crystal, symmetry, method, result
tetragonal TaCo3, I4/mmm, WC, density of states within about 0.2 eV of the Fermi level 1.230 states/eV per atom
orthorhombic Fe2BiSbO8, Immm, HLE17, computed smallest direct gap 0.851 eV